DFT results

Calculations on Zn substituting for Ga (4-fold site) in Y2PdGa2 (space group C2/m) (25% Zn) with HSE06 yield a DOS within ~0.4 eV of E_F of 0.551 states/eV per atom.
With HSE06, we obtain for orthorhombic Ca1 Mg1 Sn1 (space group No. 62) a DOS within ~0.4 eV of E_F of 0.099 states/eV per atom.
With r²SCAN+rVV10, we obtain for Si substituting for O in magnetite (Fe3O4) (space group Fd-3m) (12.5% Si) (remark: doubtful: the run may have ended in a false, metastable or unconverged electronic or spin state) a DOS within ~0.4 eV of E_F of 0.674 states/eV per atom, a spin polarization around the Fermi energy of -56.45 %, a net spin magnetisation per cell of 23.93 Bohr magnetons and a maximum atom-resolved spin moment of 3.823 Bohr magnetons.
Calculations on neutral N in an interstitial position in hexagonal La5 Pb3 S1 (space group No. 193) (36-site supercell) with r2SCAN yield a DOS within ~0.4 eV of E_F of 0.548 states/eV per atom.